Simulation summary

We ran DFT (PBE) on Ag3Cu3Sn2 (Pm) (uniaxial strain ∥ [100]: +2%) and found that its ΔE vs. the undeformed cell is 0.890 meV/atom and its uniaxial normal stress (compression negative) is 0.750 GPa.
When C14 Laves phase TiFe2 (under uniaxial strain of +3.6% in the [0001] direction, other dimensions fixed) is calculated with SevenNet-l3i5 (machine-learned potential), the ΔE vs. the undeformed cell is 6.846 meV/atom and the uniaxial normal stress (compression negative) is 4.999 GPa.
When Si3GeN4SeO (P1) (+1.5% biaxial (100) strain at constant perpendicular cell length) is calculated with DFT (r2SCAN), the ΔE vs. the undeformed cell is 6.503 meV/atom and the average in-plane stress (tensile positive) is 5.221 GPa.
We ran DFT (PBEsol) on AuCuSn8 (C222) (+2% uniaxial strain along [100], other dimensions held) and found that its ΔE vs. the undeformed cell is 2.852 meV/atom and its uniaxial normal stress (compression negative) is 1.865 GPa.
When CuAu-I ordered Ga0.5In0.5As (P-4m2) (biaxial ε∥ = +1%, (001) plane) is calculated with DFT (PBE), the ΔE vs. the undeformed cell is 1.252 meV/atom and the average in-plane stress (tensile positive) is 0.810 GPa.
We ran PET-MAD-S 1.6 (machine-learned potential) on In3AsSb2 (I-4m2) (biaxial ε∥ = +2.25%, (001) plane) and found that its ΔE vs. the undeformed cell is 6.256 meV/atom and its average in-plane stress (tensile positive) is 1.356 GPa.
We ran SevenNet-l3i5 (machine-learned potential) on LaLuO3 (P3m1) (uniaxial strain ∥ [0001]: +1%) and found that its ΔE vs. the undeformed cell is 0.481 meV/atom and its uniaxial normal stress (compression negative) is 1.043 GPa.
We ran PET-OMat-S (machine-learned potential) on NaAuF4 (I4/mcm) (+2% biaxial strain in the (110) plane, other dimensions held) and found that its ΔE vs. the undeformed cell is 2.661 meV/atom and its average in-plane stress (tensile positive) is 1.337 GPa.
When Si2CGe (P3m1) (+0.5% biaxial strain in the (0001) plane) is calculated with PET-OMAD-S (machine-learned potential), the ΔE vs. the undeformed cell is 0.397 meV/atom and the average in-plane stress (tensile positive) is 0.836 GPa.
We ran DFT (r2SCAN) on AlN (Fm-3m) (-4.5% biaxial (110) strain at constant perpendicular cell length) and found that its ΔE vs. the undeformed cell is 87.29 meV/atom and its average in-plane stress (tensile positive) is -40.81 GPa.
We ran DFT (PBEsol) on 8H-SiC (P6_3mc) (biaxial ε∥ = +3%, (10-10) plane) (remark: doubtful) and found that its ΔE vs. the undeformed cell is 30.00 meV/atom.
When In5Sb4Bi (R3m) (under uniaxial strain of +2.25% in the [0001] direction, other dimensions fixed) is calculated with DFT (PBEsol), the ΔE vs. the undeformed cell is 3.997 meV/atom and the uniaxial normal stress (compression negative) is 1.599 GPa.
We ran DFT (r2SCAN) on Pt3Al (Pm-3m) (+1.6% biaxial strain in the (001) plane, other dimensions held) (remark: doubtful) and found that its ΔE vs. the undeformed cell is 12.49 meV/atom.